Computed values

r²SCAN gives Sr3O2(SO4) (P-1) an energy of formation of -2.58 eV/atom. r²SCAN+rVV10 predicts that cubic Mn3Rh4Ge (Im-3m, No. 229) has an energy of formation of -0.54 eV/atom. r²SCAN predicts that CaSc2Ni (Pmc21) has an energy of formation of -0.21 eV/atom. r²SCAN predicts that trigonal Pd3C2 (P-31m, No. 162) has an energy of formation of 0.18 eV/atom. r²SCAN+rVV10 predicts that tetragonal Y2Co2Se5 (P-4m2, No. 115) has an energy of formation of -1.31 eV/atom. r²SCAN+rVV10 gives Ni2TeS2 (P-1) an energy of formation of -0.38 eV/atom. r²SCAN+U+rVV10 predicts that triclinic AuVCl6 (P-1, No. 2) has an energy of formation of -0.90 eV/atom. r²SCAN gives cubic WTc2Si (Fm-3m, No. 225) an energy of formation of -0.32 eV/atom. r²SCAN+rVV10 predicts that SrP2O6 (P21) has an energy of formation of -2.76 eV/atom. Experimentally, SrP2O6 (phase not stated) has a formation enthalpy of -587.5 kcal/mol (derived from vapour pressure data, Knudsen effusion). r²SCAN gives orthorhombic ScNi2Al (Pnma, No. 62) an energy of formation of -0.50 eV/atom. r²SCAN+rVV10 gives WSbO5 (P1) an energy of formation of -1.98 eV/atom. r²SCAN predicts that SrSb2Te4 (Cmcm) has an energy of formation of -0.59 eV/atom. r²SCAN gives rhombohedral Sr3RuIO9 (R-3, No. 148) an energy of formation of -1.87 eV/atom. r²SCAN predicts that orthorhombic K2ZnO(O2) (Cmc2_1, No. 36) has an energy of formation of -1.19 eV/atom. r²SCAN gives orthorhombic SrReO3 (Cmc2_1, No. 36) an energy of formation of -2.17 eV/atom. r²SCAN predicts that tetragonal La2Co2GeSi (P4mm, No. 99) has an energy of formation of -0.61 eV/atom. r²SCAN+rVV10 predicts that orthorhombic LaTiSbS6 (Cmc2_1, No. 36) has an energy of formation of -1.19 eV/atom. r²SCAN predicts that SrW5Si3 (Pmma) has an energy of formation of -0.17 eV/atom. r²SCAN+U predicts that CuO (C2/c) has an energy of formation of -0.77 eV/atom. In the lab, CuO (monoclinic, C2/c) shows a formation enthalpy of -155.2 kJ/mol (298 K). r²SCAN gives tetragonal Mo2CoB2 (P4/mbm, No. 127) an energy of formation of -0.38 eV/atom. r²SCAN gives TiPtPb (F-43m) an energy of formation of -0.62 eV/atom. r²SCAN predicts that orthorhombic LaTaCuSi (Cmmm, No. 65) has an energy of formation of -0.43 eV/atom. r²SCAN predicts that FeAl4 (C2/m) (no spin) has an energy of formation of -0.14 eV/atom. r²SCAN+U gives monoclinic SrZnNiO3 (P2_1/m, No. 11) an energy of formation of -1.94 eV/atom. r²SCAN gives PbFe4PoO9 (Pmc21) an energy of formation of -1.47 eV/atom. r²SCAN predicts that monoclinic Ag3Sn6As (P2_1/m, No. 11) (no spin) has an energy of formation of 0.04 eV/atom. r²SCAN+rVV10 gives monoclinic NiTi2Te5 (Pm, No. 6) an energy of formation of -0.67 eV/atom. r²SCAN gives trigonal MgAl3O (P3m1, No. 156) an energy of formation of -1.08 eV/atom. r²SCAN gives tetragonal Fe2AlGe (I4/mmm, No. 139) an energy of formation of 0.02 eV/atom. r²SCAN gives orthorhombic V4MnFe2 (Cmmm, No. 65) an energy of formation of -0.10 eV/atom. r²SCAN gives monoclinic BaCuZnF7 (P2_1/m, No. 11) an energy of formation of -2.75 eV/atom. r²SCAN predicts that tetragonal Si3O4 (P4/nmm, No. 129) has an energy of formation of -2.47 eV/atom.